We ran MACE-MPA-0 (machine-learned potential) on rhombohedral Pt3 S1 Sn2 Te1 (R3m) (remark: doubtful: it relaxed to a cell whose proportions differ from the given one's by over 8%) and found that its ω_max(Γ) of the simulation cell is 258.4 cm^-1.

When GdScO3 (P3m1) (1 + 1 superlattice) is calculated with rigid-ion Morse (force field) (remark: doubtful: it relaxed to a cell whose proportions differ from the given one's by over 8%), the ω_max(Γ) of the simulation cell is 686.1 cm^-1.

We ran MACE-MPA-0 (machine-learned potential) on monoclinic Al2 N4 Sc1 Y1 (Cm) and found that its ω_max(Γ) of the simulation cell is 629.8 cm^-1.

When monoclinic Ba1 O6 Sr1 Ti1 Zr1 (Pm) (SL with (m, n) = (1, 1)) is calculated with PBEsol, the ω_max(Γ) of the simulation cell is 745.3 cm^-1.

When monoclinic Cd3 S1 Se2 Te1 Zn1 (Pm) (SL with (m, n) = (1, 1)) is calculated with PBEsol, the ω_max(Γ) of the simulation cell is 288.6 cm^-1.

We ran PET-OMat-S (machine-learned potential) on orthorhombic S2 Se2 Sn1 Zr1 (Cmmm) (SL with (m, n) = (1, 1)) and found that its ω_max(Γ) of the simulation cell is 331.3 cm^-1.

We ran PBE on CdHgZn2Se4 (P3m1) (1 + 1 superlattice) and found that its ω_max(Γ) of the simulation cell is 216.6 cm^-1.

When tetragonal As1 Pt3 (I4/mmm) is calculated with PET-OMat-S (machine-learned potential), the ω_max(Γ) of the simulation cell is 174.3 cm^-1.

When orthorhombic Al1 As1 Bi1 In1 (Pmm2) is calculated with PBEsol, the ω_max(Γ) of the simulation cell is 309.7 cm^-1.

When monoclinic Ge1 O8 Si2 Sn1 (Pm) (SL with (m, n) = (1, 1)) is calculated with rigid-ion Morse (force field), the ω_max(Γ) of the simulation cell is 968.7 cm^-1.

We ran SevenNet-0 (machine-learned potential) on orthorhombic Au1 Li1 O2 Pd1 (Imm2) and found that its ω_max(Γ) of the simulation cell is 521.2 cm^-1.

We ran PET-OMat-S (machine-learned potential) on orthorhombic Al2 Bi1 Sb1 Ti4 (Pmmm) (SL with (m, n) = (1, 1)) and found that its ω_max(Γ) of the simulation cell is 292.1 cm^-1.

When trigonal Li1 Na1 Se1 Te1 (P3m1) (SL with (m, n) = (2, 2)) is calculated with PET-OMAD-S (machine-learned potential), the ω_max(Γ) of the simulation cell is 242.1 cm^-1.

We ran PET-OMAD-S (machine-learned potential) on hexagonal Mg1 Pt1 Si1 Tl1 (P6_3mc) and found that its ω_max(Γ) of the simulation cell is 374.4 cm^-1.

When orthorhombic Al2 Co2 Ti1 W1 (Imm2) (SL with (m, n) = (1, 1)) is calculated with MACE-MPA-0 (machine-learned potential), the ω_max(Γ) of the simulation cell is 475.2 cm^-1.

We ran PET-OMAD-S (machine-learned potential) on PbMgSe2 (P63mc) and found that its ω_max(Γ) of the simulation cell is 270.9 cm^-1.

We ran PBE on La2Y2SbBi3 (P4/mmm) (1 + 1 superlattice) and found that its ω_max(Γ) of the simulation cell is 142.5 cm^-1.

We ran PET-OMat-S+D3(BJ) (machine-learned potential) on orthorhombic arsenic sulfoiodide (AsSI) (Pnma) and found that its ω_max(Γ) of the simulation cell is 364.7 cm^-1.

When orthorhombic C4 Ti1 Y1 (Pmmm) is calculated with SevenNet-0 (machine-learned potential), the ω_max(Γ) of the simulation cell is 998.4 cm^-1.

When orthorhombic C1 Hf4 N1 (Cmmm) (SL with (m, n) = (1, 1)) is calculated with MACE-MPA-0 (machine-learned potential), the ω_max(Γ) of the simulation cell is 482.6 cm^-1.

When orthorhombic Nb1 Si2 Zr1 (Immm) is calculated with PET-MAD-S 1.6 (machine-learned potential), the ω_max(Γ) of the simulation cell is 359.4 cm^-1.

When hexagonal Nb1 Pb2 S4 Ta1 (P-6m2) (SL with (m, n) = (1, 1)) is calculated with PET-OMAD-S (machine-learned potential), the ω_max(Γ) of the simulation cell is 411.1 cm^-1.

When tetragonal Ba1 O6 Sn1 Sr1 Ta1 (P4mm) (SL with (m, n) = (1, 1)) is calculated with MACE-MPA-0 (machine-learned potential), the ω_max(Γ) of the simulation cell is 562.0 cm^-1.

When orthorhombic Ag1 Na1 O1 (Pmmm) (SL with (m, n) = (1, 1)) is calculated with PBEsol, the ω_max(Γ) of the simulation cell is 619.2 cm^-1.